Calculated properties

crystal & space group & functional & remark & result \\
\hline
BaSrCa2O4 & P4/mmm & DFT (r2SCAN) & doubtful & hole mass (harmonic mean over directions) 0.821 m_e \\
CaPdO3 & Cmcm & DFT (LDA) & doubtful & hole mass (harmonic mean over directions) 2.101 m_e \\
Cu2InAlO4 & C2/m & r2SCAN-L & doubtful & hole mass (harmonic mean over directions) 3.365 m_e \\
LiGaC & F-43m & SCAN & - & hole mass (harmonic mean over directions) 0.260 m_e \\
YTiBr2Cl4 & P1 & HSE06+D3(BJ) & doubtful & hole mass (harmonic mean over directions) 5.791 m_e \\
Cs3RbCu2P2 & Pm & DFT (LDA) & - & hole mass (harmonic mean over directions) 0.828 m_e \\
InAl2NP2 & P3m1 & DFT (r2SCAN) & - & hole mass (harmonic mean over directions) 0.304 m_e \\
Mg2ZrS4 & C2/m & DFT-PBEsol & - & hole mass (harmonic mean over directions) 0.461 m_e; shear modulus (Hill average) 14.84 GPa; Young's modulus (Hill average) 40.20 GPa; highest zone-centre vibration of the computed cell 378.0 cm⁻¹; Poisson's ratio (Hill average) 0.354; longitudinal speed of sound in a polycrystal 4.813 km/s \\
Ca2SnTe3 & Immm & DFT-PBEsol & doubtful & hole mass (harmonic mean over directions) 0.300 m_e \\
ScIn3O4Cl2Br2 & Fmm2 & rVV10 & doubtful & hole mass (harmonic mean over directions) 1.689 m_e \\
C2HgN2Te2 & P2_1/c & DFT (LDA) & - & hole mass (harmonic mean over directions) 1.004 m_e \\
CsMg4Sb3 & P4/mmm & DFT-PBEsol & - & hole mass (harmonic mean over directions) 0.765 m_e; shear modulus (Hill average) 15.42 GPa; Young's modulus (Hill average) 37.84 GPa; elastic constant C11 60.38 GPa; elastic constant C12 10.21 GPa \\